Computed values

* [Ti(C6H4O2)2(OH)(H2O)]⁻(aq), distorted octahedral, singlet, ligand bound by 4 phenolic O; ligand, in any protonation state: catecholate: ωB97M-V/SMD//B3LYP-D4 with no outer waters IAO charge on Ti 1.48 e, mean intrinsic atomic orbital charge per catecholate ligand -1.11 e, sum of IAO atomic charges over the coordinated water molecule 0.18 e, net IAO charge on coordinated hydroxide -0.42 e, IAO partial charge of the most positively charged hydrogen atom 0.437 e
* aqueous [TiO(C2H5NO2)2(H2O)3]²⁺ ion, distorted octahedral, singlet, ligand bound by 2 carboxyl O, protonated at amine N ×2; ligand, in any protonation state: glycinate: ωB97M-V/SMD//B3LYP-D4 with no outer waters IAO charge on Ti 1.42 e, mean intrinsic atomic orbital charge per glycinate ligand 0.34 e, IAO partial charge on the oxo oxygen -0.61 e, mean q_IAO per H₂O ligand 0.17 e, IAO partial charge of the most positively charged hydrogen atom 0.453 e
* aqueous [Ti(C7H4O3)(OH)4]²⁻, octahedral, singlet, ligand bound by 1 carboxyl O and 1 phenolic O; ligand, in any protonation state: salicylate: ωB97M-V/SMD//B3LYP-D4 with no outer waters IAO charge on Ti 1.47 e, intrinsic atomic orbital charge on the salicylate ligand -1.34 e, ⟨q_IAO⟩ of the OH ligands -0.53 e, IAO partial charge of the most positively charged hydrogen atom 0.382 e